Crystal; Symmetry; System; Method; Remark; Result
(101) surface of α-cristobalite SiO₂ with 4.9 Q³ silanols per nm²; -; reaction O-H* + SnMe4 → O-SnMe3* + CH4 (first ligand exchange), periodic cell with a 1.63 nm² cross section; HSE06-D3(BJ)//r²SCAN+rVV10; -; "calculated thin-slab Eg including surface states prior to reaction 7.75 eV; highest occupied level of the slab relative to the vacuum level before the reaction -9.19 eV; position of the initial slab's lowest empty electronic state relative to E_vac -1.44 eV; calculated energy gap of the thin slab including surface states at the reaction's saddle point 6.27 eV; calculated thin-slab Eg including surface states after reaction and desorption of any gaseous byproduct 6.49 eV; vacuum-aligned highest occupied eigenvalue of the slab in the final state without any gas-phase product -7.57 eV"
amorphous In-Ga oxide (In:Ga = 1:2); -; "O atom (bonded to 2 In and 1 Ga; 3.61 Å from the defect) at interstitial H (charge -1; as H on metal; nearest metals Ga at 1.6 Å, Ga at 1.8 Å, Ga at 2.9 Å, Ga at 3.1 Å and In at 3.2 Å)"; DFT (r2SCAN); "such values missed their lab check; a learned potential made the glass; usually not the lowest form at this charge; includes a lasting rearrangement of the glass"; "¹⁷O quadrupolar coupling constant C_Q 5.23 MHz; EFG asymmetry parameter η 0.20"
monoclinic ZrO2; P21/c; Ca on Zr's site next to interstitial H, charge 0, spin 1/2, about C1 symmetry, nucleus: O with 1 H at 1.83 Å, 2 Zr at 2.02 to 2.09 Å and 1 Ca at 2.25 Å, 2.77 Å from the atom with the most spin; PBEsol on HSE06 geometries; this charge is never the stable one; "¹⁷O isotropic hyperfine coupling constant -2.69 MHz; ¹⁷O dipolar hyperfine coupling T (A∥ = a_iso + 2T) -4.11 MHz; CQ(¹⁷O) 1.50 MHz; local spin population from Voronoi analysis 0.025 electrons"
bixbyite Y₂O₃; -; Cl_O, total magnetic moment 1 μB for q = 0 and 2 μB for q = -1; DD-r²SCAN; such values missed their lab check; "Franck–Condon shift dFC in charge state 0, from the geometry of charge state -1 1.39 eV; mean number of phonons emitted (Huang–Rhys factor) on relaxing in charge state 0 from the charge -1 geometry 36; ħω_eff, charge state q = 0, along the 0/-1 configuration coordinate 34 meV; ħω_eff, charge state q = -1, along the 0/-1 configuration coordinate 34 meV"
an intermediate of the gas-phase ligand exchange IrHF5 + BH3 → IrH2F4 + BH2F; -; quartet, whose only reacting bonds are the old B-H and the new B-F; ωB97X-D3(BJ); -; "separation of the boron and fluorine atoms between which the reaction forms a bond 1.38 Å; Mayer bond order of the new B–F bond made by the reaction 0.91"
am-HfO₂ with a surface F concentration of 6.7 at./nm²; -; intact adsorbed SiHMe3, adsorbed at an areal density of 0.84/nm²; r²SCAN on r²SCAN+rVV10 geometries; "one small patch, and a learned potential made the glass; the surface is metastable, as it has a lower form"; adsorbate-induced vacuum level shift relative to the adsorbate-free surface -0.63 eV
gaseous Sc(NH2); -; name: amidoscandium; binary-encounter-Bethe (BEB) theory on G0W0 levels//ωB97X-D3(BJ); not checked against measurements; "electron-impact ionisation rate coefficient for Maxwellian electrons at kT = 2 eV 2.3e-15 m³/s; electron-impact ionisation rate coefficient for Maxwellian electrons at kT = 3 eV 9e-15 m³/s; electron-impact ionisation rate coefficient for Maxwellian electrons at kT = 5 eV 3.1e-14 m³/s; electron-impact ionisation rate coefficient for Maxwellian electrons at kT = 10 eV 9.5e-14 m³/s"
theta-Al₂O₃; C2/m, #12; V_Al, Al site in a shell of 4 O, mean radius 1.77 Å, charge states +2 and +1 with net moments of 3 μB and 2 μB respectively; HISS; "the same atoms are lower as another defect; the spin is unsure; such values missed their lab check"; "vertical emission energy for radiative electron capture at charge state +2 5.45 eV; optical ionization energy (vertical) for hole detrapping from charge +2 2.39 eV"
a-ZrO₂ on a-SiO₂; -; "Si atom (bonded to 3 O at 1.61 to 1.65 Å and 1 Si at 2.58 Å; 1.4 Å from the defect's centre; 3.4 Å into the amorphous SiO2 from the interface) at an O vacancy (charge 0; 3.1 Å into the amorphous SiO2 from the interface) in a stack"; PBEsol ΔSCF on HSE06 geometries; "atoms' shifts narrowly missed their lab check; one small model of the interface; the frozen core made Si's shifts 12% too large in test molecules"; "Si 2p core-level shift with respect to the mean binding energy in the interior of a-SiO₂ without the defect -0.38 eV; initial-state term of the Si 2p XPS chemical shift, measured from the mean peak position within the amorphous SiO₂ layer of the model without the defect 0.30 eV; Si 2p binding energy shift arising from final-state effects, relative to the average line inside the amorphous SiO₂ in the absence of the defect -0.68 eV"
gaseous YCp2Br; -; name: bromobis(cyclopentadienyl)yttrium; G0W0@ωB97X-D3(BJ)//ωB97X-D3(BJ); not checked against measurements; "binding energy of occupied level 1, counted from the highest, with levels of like energy grouped 8.5 eV; binding energy of occupied level 2, counted from the highest, with levels of like energy grouped 9.0 eV; binding energy of occupied level 3, counted from the highest, with levels of like energy grouped 9.3 eV; binding energy of occupied level 4, counted from the highest, with levels of like energy grouped 9.7 eV; binding energy of occupied level 5, counted from the highest, with levels of like energy grouped 9.9 eV; binding energy of occupied level 6, counted from the highest, with levels of like energy grouped 10.2 eV"
V2AlC; P63/mmc; Na migration by the vacancy mechanism, on Al's site, paired with a vacancy of Al; DFT (r2SCAN); "not checked against measurements; activation energies built on it missed their lab check"; "Em in the (001) plane 0.84 eV; energy of the highest solute–vacancy exchange transition state above the lowest-energy solute–vacancy pair 0.45 eV"
V_O–H complex near the o-Hf₀.₅Zr₀.₅O₂(100)/a-SiO₂ interface; -; d_int = 0.6 Å (in a-SiO₂, from interface #1); hybrid DFT (HSE06); one site in one model; "net spin moment, q = +1 0.00 μ_B; d_min of the H atom (bond to Si, q = +1) 1.468 Å; IAO charge on the hydrogen atom (q = +1) -0.20 e"
surface reaction CH₃CH₂I_ads → C₂H₅_ads + I_ads on single-crystal Cu(111); -; -; rev-vdW-DF2; a structure isn't fully relaxed; "stretched C-I bond length in the TS geometry (bond breaking) 3.60 Å; absolute value of the transition-state imaginary frequency, frozen slab 103 1/cm; net atomic Bader charges summed over the adsorbate in the transition state -0.21 e; ΔE_ZPE‡ for the forward reaction -0.16 eV"
Si2CN4; Aea2; Ru on Si's site; DFT (r2SCAN); this charge state isn't settled; "net atomic charge of Ru from Bader analysis, defect charge state +2 1.67 e; net atomic charge of Ru from Bader analysis, defect charge state -2 0.97 e; net atomic charge of Ru from Bader analysis, defect charge state -3 0.86 e"
the reaction Al(CH3)2(Cp)* → Al(CH3)2* + (Cp)* on Al/Cu-terminated η2-CuAl(001) (axes b < c < a); -; -; RPBE//rev-vdW-DF2; -; "forward barrier Ea,fwd, referenced to the adsorbed reactant 0.26 eV; ETS − E(gas-phase reactant) 0.01 eV"
amorphous In-Ga-Zn oxide (In:Ga:Zn = 2:1:2); -; defect-free; DFT (r2SCAN); "such values missed their lab check; a learned potential made the glass"; "mean size of the quadrupole coupling C_Q of ⁶⁷Zn, highest of 7 quenched samples 24.0 MHz; sample-to-sample 1σ of the mean ⁶⁷Zn quadrupolar coupling strength C_Q, 7 quenched samples 1.8 MHz; mean size of the quadrupole coupling C_Q of ⁷¹Ga, mean over 7 quenched samples 16.5 MHz; mean size of the quadrupole coupling C_Q of ⁷¹Ga, lowest of 7 quenched samples 15.6 MHz; mean size of the quadrupole coupling C_Q of ⁷¹Ga, highest of 7 quenched samples 18.4 MHz; sample-to-sample 1σ of the mean ⁷¹Ga quadrupolar coupling strength C_Q, 7 quenched samples 1.0 MHz"
β-Ga2O3; C2/m; Hf on Ga's site next to interstitial O, charge 0, spin 1/2, on the Ga site with 6 O at a mean 2.00 Å, about C1 symmetry, nucleus: O with 3 Ga at 1.84 to 1.94 Å, 2.2 Å from the atom with the most spin; PBEsol on HSE06 geometries; this charge is never the stable one; "¹⁷O isotropic hyperfine coupling constant -38.8 MHz; ¹⁷O dipolar hyperfine coupling T (A∥ = a_iso + 2T) -26.4 MHz; CQ(¹⁷O) 3.99 MHz; local spin population from Voronoi analysis 0.158 electrons"
pristine anatase TiO₂(101); -; reaction Ti* + SiBr4(g) → [1 Si in Ti's place]* + TiBr4(g) at a top Ti atom (originally bonded to 5 O), lateral cell area of 1.55 nm²; ωB97M-V//r²SCAN+rVV10; not checked against measurements; reaction energy of the conversion -0.09 eV
HCl-adsorbed rutile GeO₂(110) (surface density 0.9 HCl nm⁻², no preadsorbed species); -; lateral cell area of 1.07 nm²; r²SCAN+rVV10; sensitive to the slab's thickness; "avg. Bader partial charge, added H on 1 O 0.63 e; average H–O bond length of added H bonded to 1 O 0.983 Å"
cubic In₂O₃; -; Mo_In, charge +2, spin 1/2, on the In site with 6 O at a mean 2.19 Å, about C2 symmetry, nucleus: In with 6 O at 2.10 to 2.30 Å, 3.87 Å from the atom with the most spin, mean of 2 alike; DD-PBE0 on HSE06 geometries; the isotropic part lacks core polarization; "¹¹⁵In isotropic hyperfine constant 20.1 MHz; anisotropic ¹¹⁵In hyperfine interaction constant b (A∥ = a + 2b) 0.83 MHz"
4H-SiC; P6₃mc, #186; (C_Si + F_C) complex, 4H polytype, charge +2, spin 1/2, on the hexagonal site of Si and the quasi-cubic site of C, about Cs symmetry, nucleus: Si with 4 C at 1.88 to 1.93 Å, 3.03 Å from the atom with the most spin, mean of 2 alike; hybrid DFT (HSE06); the isotropic part lacks core polarization; "isotropic hyperfine interaction with the ²⁹Si nucleus -30.1 MHz; axial spin-dipolar term b of the ²⁹Si A-tensor (A∥ = a_iso + 2b) -1.73 MHz"
MgO; Fm-3m; Ti on Mg's site, charge +2; PBEsol (partly with r²SCAN force constants) + T-matrix; "not checked against measurements; the defect's scattering is probably a little low; a charged defect's resonance can depend on the cell's size"; lowest resonance frequency in phonon scattering from the phase shifts, including broad resonances 10 THz
pristine (101̄0) facet of AlN; -; "reaction PH3(g) → PH2* + H* (dissociative adsorption; PH2 goes to the Al atom and H to the N atom) at two bonded surface atoms (bare Al and bare N), periodic cell with a 1.23 nm² cross section"; rev-vdW-DF2//r²SCAN+rVV10; r2SCAN+rVV10 missed its lab check on barriers; "activation energy from the adsorbed state 0.83 eV; transition state energy ETS referenced to the non-interacting reactants -0.25 eV; Ea,rev 2.07 eV"
amorphous-phase La₂O₃; -; reaction La-O + NH3 → La-NH2 + H-O of one molecule with one La-O bond, single representative site, r(La–O) = 2.36 Å, 6 O on the attacked La, 4 La on the leaving O, angles to the bond 100°/120°/133°; r²SCAN+rVV10; "barely checked against measurements; a learned potential made the glass; other bonds change too; probably about 0.2 eV too low, to judge by coupled cluster on molecules; the search is unsure in glasses with a metal; includes the molecule's move from another atom, where it may react more easily; the attacked bond doesn't fully break; a higher saddle may lie on the way"; activation energy Ea from the lowest-energy pre-reaction state at the bond 0.76 eV